Simulation summary

Bi₄InCa₂ (#139) by r2SCAN+rVV10 => volume-normalized absorption cross section of a small nanosphere in water (400–700 nm) 20 μm²/μm³, volume-normalized absorption cross section of a small nanosphere in water (700–1350 nm) 3.1 μm²/μm³